[r2SCAN ΔSCF on r2SCAN+rVV10 geometries] bare Co(0001), N atom (bonded to 2 C and Si; one of 3 alike) of intact adsorbed SiH(NMe2)3, coverage 1.19 per nm² (remark: not checked against measurements; at best metastable, as a reacted form is lower): initial-state part of the N 1s shift (relative to N bonded to 2 C and Si in gaseous SiH(NMe2)3, after adding the adsorbate-free surface's work function) = 1.86 eV
[r2SCAN ΔSCF on r2SCAN+rVV10 geometries] bare (001) surface of C54-TiSi₂, N atom (bonded to 2 C and Zr) of intact adsorbed Zr(NMe2)4, surface coverage 0.64 nm⁻² (remark: not checked against measurements; the thin slab distorts; the surface is metastable, as it has a lower form; a bond of the surface opens): initial-state part of the N 1s shift (relative to N bonded to 2 C and Zr in gaseous Zr(NMe2)4, after adding the adsorbate-free surface's work function) = 0.91 eV
[r2SCAN ΔSCF on r2SCAN+rVV10 geometries] Ru(0001), with a quarter layer of O in hcp hollows (2×2), N atom (bonded to 2 C and Ta; one of 5 alike) of intact adsorbed Ta(NMe2)5, coverage 0.99 per nm² (remark: not checked against measurements): initial-state part of the N 1s shift (relative to N bonded to 2 C and Ta in gaseous Ta(NMe2)5, a mean over 5 such atoms, after adding the adsorbate-free surface's work function) = 1.80 eV
[r2SCAN ΔSCF on r2SCAN+rVV10 geometries] bare monoclinic ZrO2(-111), N atom (bonded to 2 N, and to Zr of the surface) of intact adsorbed benzotriazole, coverage 0.75 per nm² (remark: not checked against measurements): initial-state part of the N 1s shift (relative to N bonded to 2 N in gaseous benzotriazole) = 2.18 eV
[r2SCAN ΔSCF on r2SCAN+rVV10 geometries] (2×1)-reconstructed Si(100) surface with each dimer atom capped by one H, N atom (in C4H12N2Sb; bonded to 2 C and Sb; one of 2 alike) of the adsorbed product of the step Si-H* + Sb(NMe2)3 → Si-Sb(NMe2)2* + HNMe2, surface coverage 0.85 nm⁻² (remark: not checked against measurements; the product may have lower forms): initial-state part of the N 1s shift (relative to N bonded to 2 C and Sb in gaseous Sb(NMe2)3) = 0.46 eV